Computed values

Compound & Symmetry & Case & Functional & Remark & Sb–C interatomic distance (4 closest C neighbours) [angstrom] \\
\hline
carbon & Fd-3m & substitutional Sb impurity, charge-neutral, 1 unpaired spin & HSE06 & rough, as its electronic state depends on the k-points & 1.88 \\